r2SCAN predicts that Li3AgHg (space group C2/c) has a colour CIELAB (L*) of 89, a colour CIELAB (a*) of 0.00, a colour CIELAB (b*) of 5 and a colour CIELAB (C*) of 5.